DFT results

formula  symmetry  method  ΔH_mix relative to BeCu₂GeTe₄ (I-4) and BeCu₂GeSe₄ (I-4) [meV per atom]
BeCu₂GeTeSe₃  P1  HSE06  14.48
BeCu₂GeTe₂Se₂  C2  OFR2  22.83